Computed values

At the r2SCAN level, Sc2ZrAl5 (space group I4/mmm, no. 139) shows a TC of 84 K, a T_MFA of 133 K, a paramagnetic Curie temperature θp of 133 K and a bandwidth of spin-wave excitations of 465 meV.
At the r2SCAN level, ScMgIn2 (space group P4/mmm, no. 123) shows an elastic shear modulus of 46.2 GPa, a Young's modulus of 112 GPa, a Poisson's ratio (μ) of 0.21, a ρ_calc of 5.69 g/cm3, a bulk modulus −V(∂P/∂V) of 64.5 GPa and an A^U of 0.07.
According to r2SCAN, Rb6HgF12 (space group R-3, no. 148) has a density of states at the Fermi level with spin-orbit coupling of 0.54 per eV per atom.
According to r2SCAN, Y5PdS4 (space group C2/m) has a bandwidth of hyperbolic dispersion of 0.00 eV and an absorptive part ε2 of the interband dielectric function averaged from 800 to 2500 nm of 30.
According to r2SCAN, ordered SrMg0.5Zn1.5Au2 (space group P-4m2, no. 115) has a worst-axis ρ0λ of 21.4 ×10⁻¹⁶ Ω m².
According to r2SCAN+rVV10, Cs3AgMg2Br9 (space group P-3m1, no. 164) has a net magnetic moment μ of 0.07 μB/atom.
According to r2SCAN, La2MoC2 (space group Pnma, no. 62) has a volume of 19.9 Å³ per atom.
According to r2SCAN+rVV10, CsMo3Te3 (space group P63/m, no. 176) has a n(Cs 5p) per atom summed over filled states of 6.0, a centre of gravity of the occupied Cs 5p states with respect to the Fermi energy of -9.72 eV, a n(Mo 4d) per atom summed over filled states of 5.2, a centre of gravity of the occupied Mo 4d states with respect to the Fermi energy of -3.16 eV, a n(Te 5s) per atom summed over filled states of 1.8 and a centre of gravity of the occupied Te 5s states with respect to the Fermi energy of -12.06 eV.
According to r2SCAN, Mg2TcGa3 (space group R-3m, no. 166) has a plasma frequency ωp of 4.08 eV, an RMS Fermi velocity of 5.63 ×10⁵ m/s, a bulk resistivity × electron mean free path of 18.5 ×10⁻¹⁶ Ω m², a minimum plasma frequency of 3.79 eV, a max. plasma freq. of 4.62 eV and a figure of merit ρλ along the optimal transport axis of 13.1 ×10⁻¹⁶ Ω m².
According to r2SCAN, Ba2AuScO6 (space group Fm-3m) has a bulk modulus of 151 GPa.
At the r2SCAN level, Sr3Al2Ge2 (space group C2/m, no. 12) shows a real relative permittivity (n² − k²) at 633 nm of 5.9 and an imaginary part of the relative permittivity at 633 nm of 12.
According to HSE06, KCuZrTe2Se (space group Cmcm) has a calculated electronic band gap of 0.34 eV.
At the r2SCAN level, KCdRhF6 (space group Imma, no. 74) shows a Vzz(Rh) of 6.23 ×10²¹ V/m² and a η of the EFG at Rh of 0.02.
At the r2SCAN+rVV10 level, Rb3Tb3NpS8 (space group R-3m, no. 166) (remark: 4f levels left out) shows a ΔE_hull of 20 meV atom⁻¹, a ρ_calc of 4.71 g/cm3, a net magnetic moment excluding 4f moments of 0.00 μB per formula unit and a spin-orbit-corrected formation energy per atom of -2.095 eV per atom.
At the r2SCAN level, CuZn2Al (space group Pmmn, no. 59) shows a g(EF) of 0.19 per eV per atom.
According to r2SCAN, Ac(OH)2Br (space group P21/m, no. 11) has a volume of 15.5 Å³ per atom.